Formula, Space group, Functional, Result
K2U2TiSe6, C2/m, r2SCAN+rVV10, states at the Fermi level per eV per atom of its element (U 6d) 0.11; states at the Fermi level per eV per atom of its element (U 5f) 0.63; states at the Fermi level per eV per atom of its element (Ti 3d) 0.73; states at the Fermi level per eV per atom of its element (Se 4p) 0.047
RaAgTeF, P4/nmm, HSE06, computed band gap 2.2 eV